[HSE06] WPd9Zn2 (space group P4/mmm): E_form = -0.36 eV atom⁻¹
[PET-OMat-S (machine-learned potential)] FePd4Ni7 (space group P2/m): E_form = 0.00 eV atom⁻¹